DFT results

the elementary step MoO₂Cl₂* → MoOCl₂* + O* on the Si termination of tetragonal MoSi₂(112) at 5.6 nm⁻² I precoverage (surface cell area 1.24 nm²) was studied in rev-vdW-DF2 (remark: the surface itself rearranges; the layer rearranges into a higher form than its reference, and a lower one may exist; the search may have missed a lower arrangement of the layer), where its Mo-O bond length in the transition state (breaking bond) equals 2.56 Å, its magnitude of the TS imaginary frequency with the slab atoms held fixed equals 219 cm-1, its q_ads(TS), net Bader charge equals -3.11 e and its E_ZPE(TS) − E_ZPE(IS) equals -0.02 eV.
MoO₂Br₂* → MoOBr₂* + O* on the Si-terminated Mo₃Si(110) surface with 7.4 CH₃/nm² preadsorbed (surface cell area 1.35 nm²) was studied in rev-vdW-DF2 (remark: the layer has a lower arrangement that the search missed; the layer rearranges into a higher form than its reference, and a lower one may exist), where its Mo-O bond length in the transition state (breaking bond) equals 2.60 Å, its magnitude of the TS imaginary frequency with the slab atoms held fixed equals 79 cm-1 and its q_ads(TS), net Bader charge equals -2.90 e.